Computed values

Within r²SCAN, ZrGe2O6 [Pbcn] is found to have a shear modulus of 119 GPa and a tensile modulus of 304 GPa.

Pt5HgP [P4/mmm] was studied in r²SCAN, where its D_calc equals 17.99 g/cm^3, its signed distance to the hull of all other phases (positive above) equals -4 meV atom⁻¹, its cohesion energy equals 4.84 eV atom⁻¹ and its density of states at the Fermi level equals 0.39 per eV per atom.